{"formula": "Gd3CuO6", "sg": "Cmc21", "xc": "r2SCAN+U", "remark": "the magnetic order is undecided", "magnetic moment [μB/atom]": 1.90}
{"formula": "Ba2Rh2Pb", "sg": "Immm", "case": "(001) surface", "xc": "r²SCAN", "workfunction [eV]": 1.60}
{"formula": "(010)-oriented α-arsenic triselenide surface", "xc": "RPBE", "H adsorption energy (RPBE) [eV]": 0.95}
{"formula": "UFeZn2", "sg": "P21/m", "case": "(110) surface", "xc": "r²SCAN", "workfunction [eV]": 4.24}
{"formula": "Hg3CdTe4", "sg": "P-43m", "xc": "r²SCAN", "theoretical density [g cm⁻³]": 7.17, "formation energy ΔEcp relative to the most competing phases [meV atom⁻¹]": 3, "cohesive energy (E_coh) [eV per atom]": 1.73}
{"formula": "Cu2HgSe3", "sg": "R3m", "xc": "r2SCAN+rVV10", "magnetic moment [μB/atom]": 0.00}
{"formula": "(110)-oriented Zr2NiN2 surface", "sg": "I4/mmm", "xc": "r²SCAN", "remark": "on (110), N next to Zr, H to Ni and Zr", "dissociation barrier of adsorbed NH3 (r2SCAN) [eV]": 0.85, "r2SCAN dissociative adsorption energy of NH3 (adjacent fragments) [eV]": -1.36, "NH3 dissociation TS energy (r2SCAN) [eV]": -0.117}
{"formula": "ZnCu2SiTe2S2", "sg": "C2", "case": "indium-on-silicon substitution", "xc": "the study of a defect (r2SCAN, against HSE06's band edges)", "defect formation energy for a midgap Fermi level, minimized over the allowed atomic chemical potentials [eV]": 0.47}